Simulation summary

Formula & Symmetry & Method & Calculated band-gap energy [eV] & lab value \\
\hline
TlAl3B4O12 & R32 & HSE06 & 3.3 & - \\
RaSr2O6 & P-1 & HSE06 & 4.6 & - \\
ZnO (zinc monoxide) & P63/m & HSE06 & 2.7 & ZnO (phase not stated): band gap 3.35 eV (bulk literature value) \\
mercury beryllium telluride (HgBe2Te3) & I-4m2 & r2SCAN+rVV10 & 1.4 & - \\
BaSO4 & Pnma & an optimally tuned hybrid with spin-orbit coupling & 10.3 & - \\
Ni-Pt compound Ni9Pt & P4/nmm & r2SCAN & 0.0 & - \\
gadolinium molybdenum oxide (Gd15MoO24) & R-3 & HSE06 & 2.8 & - \\
W4V8Hf7PtO48 & P1 & HSE06 & 3.8 & - \\